Calculated properties

According to r2SCAN+U, CoSc2ZrO6 (space group P1) has a computed band gap of 3.2 eV.
According to r²SCAN, SrScRhS4 (space group P-1) has a volume of 23 Å³/atom.
At the r²SCAN level, Cr2CoGa (space group P21/m) shows a density of 7.68 g/cm³, an energy above competing phases of 27 meV/atom, a cohesive energy of 3.70 eV/atom and a states at Fermi level of 0.52 per eV per atom.
According to r²SCAN, Cu4HfO4 (space group P21) has a formation energy of -1.5 eV/atom.
At the r²SCAN level, Mg2ZrCr (space group P21/m) shows a density of 3.78 g/cm³, an energy above competing phases of 121 meV/atom, a cohesive energy of 3.04 eV/atom and a states at Fermi level of 0.57 per eV per atom.
At the r2SCAN+rVV10 level, Rh5As2 (space group P4/mmm) shows a volume of 15 Å³/atom.
At the HSE06+D3 level, MgGeO2(OH)2 (space group Cm) shows a formation energy of -1.8 eV/atom.
At the HSE level, Br2O3 (space group P-1) shows a computed least direct gap of 2.58 eV.
According to HSE, Cr5O12 (space group R-3c) has a computed band gap of 3.2 eV.
According to r²SCAN, full-Heusler MnCo2As has a largest atomic moment of 3.43 μB, a magnetisation of 1.48 T, a size of the spin polarisation at Fermi level of 100 % and a lead of parallel spins over the best other order of 225 meV per magnetic atom.
At the r2SCAN with spin-orbit coupling in second variation level, La3Mn2N5 (space group Immm) shows an orbital moment of the most magnetic atom in r2SCAN of -0.009 μB.
At the r²SCAN level, ZrBe4C3 (space group R-3m) shows a volume of 8 Å³/atom.